Simulation summary

1. tetragonal ZrHf$_{4}$Co [P4/mmm, No. 123]: r2SCAN+rVV10 calculated E$_{g}$ 0.00 eV